C22H24O4S2 [P-1] / r²SCAN+rVV10 / E_f -0.18 eV/atom